Within transition-state theory on HSE06-D3(BJ)//r²SCAN+rVV10 with a CCSD(T) cluster correction, the reaction Br* + H* → HBr(g) (recombinative desorption) at two bonded surface atoms (Si-Br and Si-H) on otherwise hydrogen-covered silicon (110) surface (1.25 nm² cell) (remark: r2SCAN+rVV10 missed its lab check on barriers; the products lie above the transition state; the saddle may be that of another motion) is found to have a log10 of the rate coefficient for crossing the barrier, in s⁻¹, at 400 °C of -8.8, a log10 of the rate coefficient for crossing the barrier, in s⁻¹, at 600 °C of -3.7, a log10 of the rate coefficient for crossing the barrier, in s⁻¹, at 800 °C of -0.5 and a log10 of the rate coefficient for crossing the barrier, in s⁻¹, at 1000 °C of 1.7.

The reaction O-H* + O-Hf(NEtMe)3* → (O)2Hf(NEtMe)2* + HNEtMe (later ligand exchange; following O-H* + Hf(NEtMe)4 → O-Hf(NEtMe)3* + HNEtMe; the grafted Hf is bonded to two O of the surface) on amorphous InGaZnO₄ with a surface OH concentration of 6.9 per nm² (1.16 nm² cell) was studied in transition-state theory on rev-vdW-DF2//r²SCAN+rVV10 (remark: r2SCAN+rVV10 missed its lab check on barriers; a higher saddle may lie on the way; may be largely strain; one patch of a glass that a learned potential made; the products lie above the transition state), where its log10 k (s⁻¹) for barrier crossing from the initial state of the path, 100 °C equals 9.0, its log10 k (s⁻¹) for barrier crossing from the initial state of the path, 200 °C equals 9.8, its log10 k (s⁻¹) for barrier crossing from the initial state of the path, 300 °C equals 10.3 and its log10 k (s⁻¹) for barrier crossing from the initial state of the path, 400 °C equals 10.6.

The etch step (*Ge)(*GeH)2GeH + H2O(g) + NH3(g) → (*Ge)(*GeH)2Ge(OH) + H2(g) + NH3(g) (H2O replacing H, with NH3 as the proton's relay) on H-terminated Ge(110) (one H per surface Ge atom) (1.36 nm² cell) was studied in transition-state theory on rev-vdW-DF2//r²SCAN+rVV10 (remark: r2SCAN+rVV10 missed its lab check on barriers), where its base-10 logarithm of the first-order rate constant in s⁻¹ for reaction of the adsorbed reactant at 25 °C equals -12.2, its base-10 logarithm of the first-order rate constant in s⁻¹ for reaction of the adsorbed reactant at 250 °C equals -2.8 and its base-10 logarithm of the first-order rate constant in s⁻¹ for reaction of the adsorbed reactant at 600 °C equals 2.2.

Within transition-state theory on r²SCAN+rVV10, the reaction Zn-O-H* + HfCl4 → Zn-O-HfCl3* + HCl (next cycle's ligand exchange; following O-H* + ZnMe2 → O-ZnMe* + CH4 and then O-ZnMe* + H2O → O-Zn(OH)* + CH4; the grafted Zn is bonded to one O and one OH of the surface) on low-cristobalite SiO₂(101) with 4.9 single silanol groups per square nanometre (1.63 nm² cell) (remark: this method missed its lab check on barriers; the products lie above the transition state) is found to have a log₁₀ of the first-order rate constant for reaction from the adsorbed state, in s⁻¹, at 100 °C of -3.1, a log₁₀ of the first-order rate constant for reaction from the adsorbed state, in s⁻¹, at 200 °C of 0.4, a log₁₀ of the first-order rate constant for reaction from the adsorbed state, in s⁻¹, at 300 °C of 2.7 and a log₁₀ of the first-order rate constant for reaction from the adsorbed state, in s⁻¹, at 400 °C of 4.3.

The etch step (*N)SiF3 + HF(g) + NH3(g) → *NH + NH3(g) + SiF4(g) (HF breaking the last Si-N back bond, with NH3 as the proton's relay; once the site has reacted with 2 HF) on amorphous Si₃N₄ with surface concentrations [F] = 4.3 nm⁻² and [NH] = 4.3 nm⁻² (at the Si that starts bonded to F at 1.57, F at 1.58, F at 1.58 and N at 1.67 Å, whose 1.67 Å bond breaks, 1.16 nm² cell) was studied in transition-state theory on HSE06-D3(BJ)//r²SCAN+rVV10 (remark: r2SCAN+rVV10 missed its lab check on barriers; its edge-sharing tetrahedra may be unusually reactive; one patch of a glass that a learned potential made; one site of one small amorphous model; the products lie above the transition state; the surface is metastable, as it has a lower form), where its base-10 logarithm of the first-order rate constant in s⁻¹ for reaction of the adsorbed reactant at 25 °C equals 0.7, its base-10 logarithm of the first-order rate constant in s⁻¹ for reaction of the adsorbed reactant at 250 °C equals 5.1 and its base-10 logarithm of the first-order rate constant in s⁻¹ for reaction of the adsorbed reactant at 600 °C equals 7.4.

Within transition-state theory on HSE06-D3(BJ)//r²SCAN+rVV10, the reaction SiH2Cl2(g) → SiHCl2* + H* (dissociative adsorption) at the two atoms of one dimer (bare Ge and bare Ge) on clean Si(001)-2×1 (2.36 nm² cell) (remark: r2SCAN+rVV10 missed its lab check on barriers) is found to have a log₁₀ of the first-order rate constant for reaction from the adsorbed state, in s⁻¹, at 800 °C of 9.3 and a log₁₀ of the first-order rate constant for reaction from the adsorbed state, in s⁻¹, at 1000 °C of 9.7.

The etch step *MoF4 + *F → MoF5(g) (the Mo is an adatom, and takes F from the terrace) on Mo(110) with a terrace F density of 0.9 per nm² (1.12 nm² cell) was studied in transition-state theory on r²SCAN+rVV10 (remark: not checked against measurements; the products lie above the transition state), where its log10 of the rate coefficient for barrier crossing in s⁻¹ at 25 °C equals -5.0, its log10 of the rate coefficient for barrier crossing in s⁻¹ at 250 °C equals 2.4 and its log10 of the rate coefficient for barrier crossing in s⁻¹ at 600 °C equals 6.3.

The reaction SiH4(g) → SiH3* + H* (dissociative adsorption; SiH3 goes to the N atom and H to the In atom) at two bonded surface atoms (bare In and bare N) on clean InN(10-10) (1.61 nm² cell) was studied in transition-state theory on HSE06-D3(BJ)//r²SCAN+rVV10 (remark: r2SCAN+rVV10 missed its lab check on barriers), where its log₁₀ of the first-order rate constant for reaction from the adsorbed state, in s⁻¹, at 400 °C equals 11.1, its log₁₀ of the first-order rate constant for reaction from the adsorbed state, in s⁻¹, at 550 °C equals 11.3 and its log₁₀ of the first-order rate constant for reaction from the adsorbed state, in s⁻¹, at 700 °C equals 11.4.

Within transition-state theory on r²SCAN+rVV10, the reaction O-H* + HfCl4 → O-HfCl3* + HCl (first ligand exchange) on amorphous HfO2 with 6.7 OH per nm² (1.19 nm² cell) (remark: this method missed its lab check on barriers; one patch of a glass that a learned potential made; the products lie above the transition state) is found to have a log₁₀ of the first-order rate constant for reaction from the adsorbed state, in s⁻¹, at 100 °C of -2.2, a log₁₀ of the first-order rate constant for reaction from the adsorbed state, in s⁻¹, at 200 °C of 0.9, a log₁₀ of the first-order rate constant for reaction from the adsorbed state, in s⁻¹, at 300 °C of 2.8 and a log₁₀ of the first-order rate constant for reaction from the adsorbed state, in s⁻¹, at 400 °C of 4.2.

The etch step *Al + *NH2 + HCl(g) + H2O(g) → *Al-Cl + H2O(g) + NH3(g) (HCl turning NH2 into NH3, with H2O as the proton's relay) on AlN(0001) with 75% of the surface Al atoms terminated by NH₂ and 25% by NH₃ (1.00 nm² cell) was studied in transition-state theory on RPBE//r²SCAN+rVV10 (remark: not checked against measurements; the polar slab has an unscreened field), where its decadic logarithm of the reaction rate constant in s⁻¹ for an intermediate passing over the barrier at 25 °C equals -5.3, its decadic logarithm of the reaction rate constant in s⁻¹ for an intermediate passing over the barrier at 250 °C equals 2.8 and its decadic logarithm of the reaction rate constant in s⁻¹ for an intermediate passing over the barrier at 600 °C equals 7.2.

Within transition-state theory on HSE06-D3(BJ)//r²SCAN+rVV10, the reaction SiHCl(g) → SiHCl* (addition to dangling bonds; the Si atom bridges the two sites) at two neighbouring top atoms (bare C and bare C) on 4H-SiC(0001̄) with H on all other sites (0.98 nm² cell) (remark: r2SCAN+rVV10 missed its lab check on barriers; a spin crossing wasn't calculated; the saddle may be that of another motion) is found to have a log₁₀ of the first-order rate constant for reaction from the adsorbed state, in s⁻¹, at 1100 °C of 12.0, a log₁₀ of the first-order rate constant for reaction from the adsorbed state, in s⁻¹, at 1350 °C of 12.1 and a log₁₀ of the first-order rate constant for reaction from the adsorbed state, in s⁻¹, at 1600 °C of 12.1.